DFT results

DFT (r2SCAN) predicts that TlBiMg2O6 (R3) has an avg. Bader charge (Tl) of 1.62 e, an avg. Bader charge (Bi) of 2.54 e, an avg. Bader charge (Mg) of 1.76 e and an avg. Bader charge (O) of -1.28 e.
r2SCAN+rVV10 predicts that Cs4CuO2 (C2/m) has an avg. Bader charge (Cs) of 0.57 e, an avg. Bader charge (Cu) of 0.37 e and an avg. Bader charge (O) of -1.32 e.
DFT (r2SCAN) gives TiIr4Zn2Ge (P4/mmm) an avg. Bader charge (Ti) of 1.62 e, an avg. Bader charge (Ir) of -0.88 e, an avg. Bader charge (Zn) of 0.59 e and an avg. Bader charge (Ge) of 0.71 e.
DFT (r2SCAN) gives BaNiSn2 (Cmmm) an avg. Bader charge (Ba) of 1.21 e, an avg. Bader charge (Ni) of -0.39 e and an avg. Bader charge (Sn) of -0.41 e.
DFT (r2SCAN) predicts that Sc2Mg3Ag2Au (P-4m2) has an avg. Bader charge (Sc) of 1.46 e, an avg. Bader charge (Mg) of 1.22 e, an avg. Bader charge (Ag) of -2.29 e and an avg. Bader charge (Au) of -2.02 e.
DFT (r2SCAN) predicts that Ba2MnIr3O12 (R-3m) has an avg. Bader charge (Ba) of 1.69 e, an avg. Bader charge (Mn) of 2.02 e, an avg. Bader charge (Ir) of 2.16 e and an avg. Bader charge (O) of -0.99 e.
DFT (r2SCAN) predicts that Hf2AgZn16 (R3m) has an avg. Bader charge (Hf) of 1.48 e, an avg. Bader charge (Ag) of -0.50 e and an avg. Bader charge (Zn) of -0.15 e.
DFT (r2SCAN) gives La12Zn5In (Immm) an avg. Bader charge (La) of 0.72 e, an avg. Bader charge (Zn) of -1.35 e and an avg. Bader charge (In) of -1.88 e.